Calculated properties

| formula | theory | remark | migration energy of the Cu–vacancy pair on Al sites along [1-10] [eV] | migration energy of the Cu–vacancy pair on Al sites along [11-4] [eV] | Cu interstitial(cy) migration barrier along [1-10] [eV] | Cu interstitial(cy) migration barrier along [11-4] [eV] |
|---|---|---|---|---|---|---|
| Cu diffusion along the Σ9 (221)[1-10] symmetric tilt grain boundary in fcc Al | PBEsol | the same calculation in r2SCAN missed its lab check | 0.57 | 1.03 | 0.49 | 0.99 |